crystal, symmetry, system, method, nearest-neighbor distance averaged over all atoms [Å], avg. NN distance at the Ba site (12 neighbors) [Å]
Ba₂TiSnO₆, "I4/mmm, no. 139", fixed Sr₂TiSnO₆ cell, DFT (LDA), 2.094, 2.783